Simulation summary

PbMn2O6 [P-31m]
functional: r²SCAN+U
remark: without scattering by spins
r2SCAN+U phonon thermal conductivity in the a direction at 300 K from Boltzmann transport theory: 19.14 W/m·K
lattice thermal conductivity along the b axis at 300 K (BTE, r2SCAN+U): 19.14 W/m·K
r²SCAN+U Boltzmann transport lattice thermal conductivity κ_lat along [001] at 300 K: 17.02 W/m·K
maximum directional κ_L at 300 K from the r2SCAN+U phonon Boltzmann transport equation: 19.14 W/m·K
average lattice thermal conductivity of the isotopically pure crystal at 300 K (BTE, r2SCAN+U): 18.51 W/m·K

BiZnO₃ [#146]
functional: DD-RSH-CAM with spin-orbit coupling
calculated lowest direct band-to-band transition energy minus band gap in DD-RSH-CAM: 0.85 eV

LiSnP [#186]
functional: Meep, on r²SCAN+rVV10 with the gap of HSE06
wire-grid PER at 193 nm: 14.9 dB
WGP transmittance at 193 nm: 33 %

Y₂TeSe₂ [#71]
functional: strained cells' stresses (r²SCAN+rVV10)
longitudinal elastic constant supplied to AMSET: 76 GPa